DFT results

Task: estimate the r2SCAN+rVV10 shifted to the HSE06 gap result for TbTmS2Br2 (space group Pmm2).
Answer: a-axis refractive index at 589 nm 2.22, RI at 589 nm (along b) 2.27 and nc(589 nm) 2.12

Task: estimate the r2SCAN+rVV10 shifted to the HSE06 gap result for TlAgInCl6 (space group C2).
Answer: 589 nm refractive index along an indicatrix axis inclined at 29° to a 1.44, principal refractive index at 589 nm (axis inclined 25° to c) 1.74 and RI at 589 nm (along b) 1.85

Q: What does r2SCAN shifted to the HSE06 gap give for CaHf15O31 (space group P1)?
A: The 589 nm refractive index along an indicatrix axis inclined at 37° to a is 2.09, the principal refractive index at 589 nm (axis inclined 17° to c) is 2.10 and the n(589 nm) at 37° from the b axis is 2.14.

Q: What does r2SCAN+rVV10 shifted to the HSE06 gap give for Rb4Nd3SmSe8 (space group R-3m)?
A: The ordinary-ray index of refraction at a wavelength of 589 nm is 2.50 and the nc(589 nm) is 2.32.

Q: What does r2SCAN+rVV10 shifted to the HSE06 gap give for C8H7ClO3 (space group P2_1)?
A: The refractive index at 589 nm nearly normal to the bc plane is 1.58, the RI at 589 nm (along b) is 1.84 and the principal refractive index at 589 nm (axis inclined 5° to c) is 1.85.

Task: estimate the r2SCAN+U shifted to the HSE06 gap result for Na4CoAuO5 (space group Cmcm).
Answer: a-axis refractive index at 589 nm 1.94, RI at 589 nm (along b) 1.97 and nc(589 nm) 2.03

Task: estimate the r2SCAN+U shifted to the HSE06 gap result for BiScCr2O6 (space group R3).
Answer: ordinary-ray index of refraction at a wavelength of 589 nm 2.43 and nc(589 nm) 2.39

Q: What does r2SCAN+rVV10 shifted to the HSE06 gap give for HfGeTe3 (space group Pnma)?
A: The a-axis refractive index at 589 nm is 4.53, the RI at 589 nm (along b) is 2.94 and the nc(589 nm) is 4.01.

Task: estimate the r2SCAN+rVV10 shifted to the HSE06 gap result for TlBrF2 (space group C2/m).
Answer: principal refractive index at 589 nm (axis inclined 40° to c) 1.76, RI at 589 nm (along b) 2.03 and 589 nm refractive index along an indicatrix axis inclined at 46° to a 2.26

Q: What does r2SCAN+rVV10 shifted to the HSE06 gap give for C12H15BN2 (space group P21/m)?
A: The RI at 589 nm (along b) is 1.56, the refractive index at 589 nm nearly normal to the bc plane is 1.90 and the principal refractive index at 589 nm (axis inclined 4° to c) is 1.92.

Task: estimate the r2SCAN shifted to the HSE06 gap result for CuSnSeF (space group P4/nmm).
Answer: ordinary-ray index of refraction at a wavelength of 589 nm 4.82 and nc(589 nm) 3.30

Task: estimate the r2SCAN+rVV10 shifted to the HSE06 gap result for NaHgAs (space group Fddd).
Answer: a-axis refractive index at 589 nm 3.43, RI at 589 nm (along b) 3.40 and nc(589 nm) 3.73

Task: estimate the r2SCAN+U+rVV10 shifted to the HSE06 gap result for KCa2MnCl8 (space group P2/m).
Answer: principal refractive index at 589 nm (axis inclined 30° to c) 1.70, RI at 589 nm (along b) 1.95 and 589 nm refractive index along an indicatrix axis inclined at 32° to a 2.00

Q: What does r2SCAN+rVV10 shifted to the HSE06 gap give for Ag2MgGeSe4 (space group I-4)?
A: The ordinary-ray index of refraction at a wavelength of 589 nm is 3.01 and the nc(589 nm) is 2.91.

Q: What does r2SCAN shifted to the HSE06 gap give for K5BrO6 (space group C2/m)?
A: The 589 nm refractive index along an indicatrix axis inclined at 9° to a is 1.75, the RI at 589 nm (along b) is 1.76 and the refractive index at 589 nm nearly normal to the ab plane is 1.77.

Task: estimate the r2SCAN+U+rVV10 shifted to the HSE06 gap result for NaPbVCl6 (space group P312).
Answer: ordinary-ray index of refraction at a wavelength of 589 nm 1.96 and nc(589 nm) 1.97